Compound & Symmetry & System & Functional & Remark & Result \\
\hline
In1 Na1 Se2 & I$\bar{4}$2d, tetragonal & - & LDA & - & hole mass (harmonic mean over directions) 0.457 m_e \\
In1 S1 & - & 2D sheet & PBE0@PBE & - & ionization potential 7.28 eV \\
S2 Ta1 & - & 2D sheet, two layers, turned 180°, S over Ta & PBE & - & density of states within about 0.2 eV of the Fermi level 0.744 states/eV per atom \\
Al2 As6 Ga1 In3 & P$\bar{4}$m2, tetragonal & - & MACE-MPA-0 (machine-learned potential) & - & elastic Debye temperature 258.1 K \\
Se1 Te1 W1 & - & 2D sheet & HSE06@PBE & doubtful & ionization potential 5.44 eV \\
Ag1 Co1 Cu1 Ni1 Sn4 & Pm, monoclinic & 2 + 2 superlattice & PBE & - & volume 19.8 Å³ per atom \\
C1 Hf3 N1 & R$\bar{3}$, rhombohedral & - & PET-OMat-S (machine-learned potential) & - & volume 14.4 Å³ per atom \\
WMoSe2Te2 & P3m1 & - & LDA & - & hole mass (harmonic mean over directions) 1.045 m_e \\
ordered AlSe$_{0.5}$S$_{0.5}$ & - & 2D sheet & LDA & - & electron affinity 4.02 eV \\
NbNi3 & Pmmn & - & PW91 & - & density of states within about 0.4 eV of the Fermi level 0.695 states/eV per atom \\
Al1 As2 Ga1 In2 N2 & Pmm2, orthorhombic & 1 + 1 superlattice & PBE & - & mean distance from Al to its 2 nearest neighbours 1.969 Å \\
Lu1 Sc1 & P$\bar{6}$m2, hexagonal & - & PBEsol & doubtful & volume 25.8 Å³ per atom \\
Ga2TeSe & - & sheet, two layers, turned 180°, Se over a hollow & PBE+D3(BJ) & doubtful & electron affinity 3.89 eV \\
Ge1 Si1 Ta1 & Fdd2, orthorhombic & - & PBE & - & density 9.950 g/cm³; mean distance to the nearest neighbour 2.598 Å; lattice constant a 4.913 Å; lattice constant b 8.811 Å; lattice constant c 8.688 Å; mean distance from Ta to its 14 nearest neighbours 2.939 Å \\
ordered Mg$_{0.5}$Hg$_{0.5}$Te & P3m1, trigonal & - & r2SCAN & doubtful: it includes the strain energy of another functional's geometry & formation energy -0.61 eV per atom \\
Fe2 Ni1 Pd1 & P4/mmm, tetragonal & - & LDA & - & net magnetic moment 1.60 μB per atom \\
Ca1 La1 Pb1 Sn5 & Pmm2, orthorhombic & 1 + 1 superlattice & r2SCAN & - & density of states within about 0.4 eV of the Fermi level 0.428 states/eV per atom \\
Ga2 N1 P1 V4 & P$\bar{3}$m1, trigonal & 1 + 1 superlattice & LDA & - & density of states within about 0.4 eV of the Fermi level 0.839 states/eV per atom \\
C & - & 2D sheet, two layers, parallel, C over a hollow & rSCAN & doubtful & work function 4.42 eV \\
Mo1 Se1 Te1 & - & 2D sheet, two layers, turned 180°, Te over a hollow & rev-vdW-DF2 & doubtful & ionization potential 5.79 eV \\
C1b MnCoSb & - & - & r2SCAN & doubtful & density of states within about 0.4 eV of the Fermi level 0.585 states/eV per atom; spin polarisation near the Fermi level 56.36 %; largest spin moment on one atom 3.723 μB \\
Al1 As1 Ga1 P1 & Pmm2, orthorhombic & 1 + 1 superlattice & GFN1-xTB (tight binding) & - & volume 22.2 Å³ per atom \\
C3 N3 Nb5 Ta1 & P31m, trigonal & 1 + 1 superlattice & LDA & - & density of states within about 0.4 eV of the Fermi level 0.405 states/eV per atom \\
Cd2Hg2S3Se & Amm2 & 1 + 1 superlattice & PET-OMat-S (machine-learned potential) & - & formation energy -0.38 eV per atom \\
NbCr2RuC2 & P4mm & - & PET-OMat-S (machine-learned potential) & - & bulk modulus 247 GPa \\
Sc2TaNbRu4 & P4/mmm & 1 + 1 superlattice & PBEsol & - & bulk modulus 219 GPa \\
Nb1 Re1 W1 & Cmmm, orthorhombic & 1 + 1 superlattice & MACE-MPA-0 (machine-learned potential) & - & bulk modulus 355 GPa \\
zinc-blende AlP & F$\bar{4}$3m, cubic & - & SevenNet-0 (machine-learned potential) & - & shear modulus (Hill average) 30.68 GPa; Young's modulus (Hill average) 82.27 GPa; elastic constant C11 114.3 GPa; elastic constant C12 71.94 GPa; elastic constant C44 39.36 GPa; Poisson's ratio (Hill average) 0.341 \\
C1 N1 Zr2 & C2/m, monoclinic & - & r2SCAN & - & formation energy -1.56 eV per atom \\
Ge2 Pd1 Pt3 Si2 & P1, triclinic & 2 + 2 superlattice & AM05 & doubtful: it includes the strain energy of another functional's geometry & formation energy -0.58 eV per atom \\
Mo1 S2 Te2 W1 & P3m1, trigonal & - & PBE+D3(BJ) & - & volume 20.4 Å³ per atom \\
Bi1 Ga1 Sb2 Se6 & P1, triclinic & 1 + 1 superlattice & PBE & - & mean distance from Ga to its 3 nearest neighbours 2.432 Å \\